Within PBEsol+DMFT, CuCrTe2 in R-3m is found to have a largest lasting moment of a d shell in the paramagnet of 3.417 μB and a largest instantaneous moment of a d shell of 3.611 μB. Within r2SCAN meta-GGA, tetragonal GaAlMn2 in P4/mmm, No. 123 is found to have a net moment of 1.39 μB per atom.